First-principles data

ZnSn$_2$MgO$_4$ in Pm, neutral point defect Mg$_{Sn}$ (site 1 of 2), relative to the pure elements, supercell of 32 atoms; LDA (remark: doubtful: it includes the strain energy of another functional's geometry); defect formation enthalpy ΔH$_f$: -2.2 eV
Pd7AlGe2 in I4/mmm, neutral Pd vacancy (11-fold site), 30-atom cell, from the pure elements; OFR2 (remark: doubtful: it includes the strain energy of another functional's geometry); defect formation enthalpy ΔH$_f$: 1.4 eV
Ca$_3$Sr$_2$Ba$_2$ in R$\bar{3}$m, neutral point defect Sr$_{Ca}$ (next to 2 Ba and 6 Sr), relative to the pure elements, supercell of 28 atoms; HSE06 (remark: doubtful: it includes the strain energy of another functional's geometry); defect formation enthalpy ΔH$_f$: 0.0 eV
Sr2CuO2ClI in I4mm, neutral O vacancy, 35-atom cell, from the pure elements; PBEsol; defect formation enthalpy ΔH$_f$: 2.6 eV
PtAgScO$_4$ in Imma, neutral point defect V$_{Ag}$, relative to the pure elements, supercell of 28 atoms; MACE-MPA-0 (machine-learned potential); defect formation enthalpy ΔH$_f$: 0.2 eV
Bi$_2$In$_2$CuAg in F222, neutral point defect V$_{Ag}$, relative to the pure elements, supercell of 36 atoms; r²SCAN; defect formation enthalpy ΔH$_f$: 0.0 eV
AlAu$_2$La$_2$ in P4/mbm, neutral point defect V$_{Au}$, relative to the pure elements, supercell of 30 atoms; SevenNet-0 (machine-learned potential) (remark: doubtful: it relaxed to a cell whose proportions differ from the given one's by over 8%); defect formation enthalpy ΔH$_f$: 1.5 eV
Pd$_9$VTa$_2$ in P4/mmm, neutral point defect Pd$_{Ta}$, relative to the pure elements, supercell of 24 atoms; LDA (remark: not the ground state; doubtful: it includes the strain energy of another functional's geometry); defect formation enthalpy ΔH$_f$: 0.2 eV
Rh$_7$Sc$_3$P$_4$ in C2/m, neutral point defect V$_{P}$ (5-fold site), relative to the pure elements, supercell of 28 atoms; r²SCAN; defect formation enthalpy ΔH$_f$: 3.5 eV
SnGe13 in Cm, neutral Ge vacancy (site 5 of 13), 42-atom cell, Ge-rich; LDA (remark: doubtful: it includes the strain energy of another functional's geometry); defect formation enthalpy ΔH$_f$: 2.8 eV
HgCd$_3$S$_4$ in P1, neutral point defect V$_{Cd}$ (site 6 of 6), relative to the pure elements, supercell of 32 atoms; LDA (remark: doubtful: it includes the strain energy of another functional's geometry); defect formation enthalpy ΔH$_f$: 4.2 eV
Ta$_2$Se$_9$ in P$\bar{1}$, neutral point defect V$_{Se}$ (site 4 of 9), 44-atom host supercell, Ta-rich regime; vdW-DF2 (remark: doubtful: it includes the strain energy of another functional's geometry); defect formation enthalpy ΔH$_f$: -0.3 eV
GaCu$_3$La$_2$Ge$_4$ in P$\bar{4}$m2, neutral point defect Ga$_{Ge}$ (site 3 of 3), relative to the pure elements, supercell of 30 atoms; PET-MAD-S 1.6 (machine-learned potential); defect formation enthalpy ΔH$_f$: 0.1 eV
Zr3GeN2 in P63/mmc, neutral Ge vacancy, 36-atom cell, from the pure elements; HSE06 (remark: doubtful: it includes the strain energy of another functional's geometry); defect formation enthalpy ΔH$_f$: 2.5 eV
TiTa2Mo3 in P4/mmm, neutral Ti vacancy, 24-atom cell, from the pure elements; mBEEF (remark: doubtful: it includes the strain energy of another functional's geometry); defect formation enthalpy ΔH$_f$: 4.4 eV
Hg$_3$S$_2$Se in Cm, neutral point defect V$_{Hg}$ (next to 3 S and 1 Se), relative to the pure elements, supercell of 36 atoms; HSE06 (remark: doubtful: it includes the strain energy of another functional's geometry); defect formation enthalpy ΔH$_f$: 3.2 eV
tellurium tetrabromide in P$\bar{1}$, neutral point defect V$_{Te}$, 30-atom host supercell, Br-rich regime; rVV10; defect formation enthalpy ΔH$_f$: -0.8 eV
Zr$_4$Mg$_3$ in P6$_3$/m, neutral point defect V$_{Mg}$, 28-atom host supercell, Zr-rich regime; PET-OMat-S (machine-learned potential); defect formation enthalpy ΔH$_f$: 1.6 eV
ZnHg$_2$Mg$_2$S$_5$ in Cm, neutral point defect V$_{S}$ (next to 1 Hg, 1 Mg and 2 Zn), relative to the pure elements, supercell of 30 atoms; r²SCAN; defect formation enthalpy ΔH$_f$: 2.4 eV
Si$_2$GeSn in R3m, neutral point defect V$_{Si}$ (next to 4 Ge), relative to the pure elements, supercell of 32 atoms; vdW-DF3-opt2 (remark: doubtful: it includes the strain energy of another functional's geometry); defect formation enthalpy ΔH$_f$: 2.0 eV
NiCo$_5$ in P$\bar{6}$2m, neutral point defect V$_{Ni}$, 36-atom host supercell, Ni-rich regime; OFR2 (remark: doubtful: it includes the strain energy of another functional's geometry); defect formation enthalpy ΔH$_f$: 1.9 eV
Y4Ir4Ga in C2/m, neutral Y vacancy (6-fold site), 27-atom cell, from the pure elements; optB88-vdW (remark: doubtful: it includes the strain energy of another functional's geometry); defect formation enthalpy ΔH$_f$: 4.0 eV
W3MoSSe7 in Pm, neutral Se vacancy (site 2 of 7), 24-atom cell, from the pure elements; r²SCAN (remark: doubtful: it includes the strain energy of another functional's geometry); defect formation enthalpy ΔH$_f$: 3.1 eV
PdMoTiZr in F$\bar{4}$3m, neutral point defect V$_{Mo}$, relative to the pure elements, supercell of 32 atoms; rev-vdW-DF2 (remark: doubtful: it includes the strain energy of another functional's geometry); defect formation enthalpy ΔH$_f$: 1.1 eV
Zn$_2$CdBe$_2$Se$_5$ in R3m, neutral point defect V$_{Se}$ (next to 4 Zn), relative to the pure elements, supercell of 40 atoms; PBEsol; defect formation enthalpy ΔH$_f$: 3.5 eV
RuZr$_5$Sb$_3$ in P6$_3$/mcm, neutral point defect V$_{Sb}$, relative to the pure elements, supercell of 36 atoms; HSE06 (remark: doubtful: it includes the strain energy of another functional's geometry); defect formation enthalpy ΔH$_f$: 3.4 eV
YPt2Zn in P4/mmm, neutral Y vacancy, 32-atom cell, from the pure elements; PET-MAD-S 1.6 (machine-learned potential); defect formation enthalpy ΔH$_f$: 3.4 eV
Al$_5$Ru$_6$P in Immm, neutral point defect V$_{Ru}$ (next to 7 Al, 1 P and 6 Ru), relative to the pure elements, supercell of 24 atoms; r²SCAN; defect formation enthalpy ΔH$_f$: 1.8 eV
Cu8In3Sn in Cm, neutral Cu vacancy (site 4 of 4), 36-atom cell, from the pure elements; HSE06 (remark: doubtful: it includes the strain energy of another functional's geometry); defect formation enthalpy ΔH$_f$: 0.9 eV
Al$_3$In$_2$P$_2$As$_3$ in Cm, neutral point defect V$_{Al}$ (next to 2 As and 2 P), relative to the pure elements, supercell of 30 atoms; r²SCAN (remark: doubtful); defect formation enthalpy ΔH$_f$: 4.9 eV
YAgPd6O8 in Pm-3, neutral H interstitial, 32-atom cell, from the pure elements; r²SCAN; defect formation enthalpy ΔH$_f$: 0.7 eV
GaCd$_2$CuS$_4$ in Cm, neutral point defect Cu$_{Ga}$, relative to the pure elements, supercell of 32 atoms; PET-OMat-S (machine-learned potential); defect formation enthalpy ΔH$_f$: 1.5 eV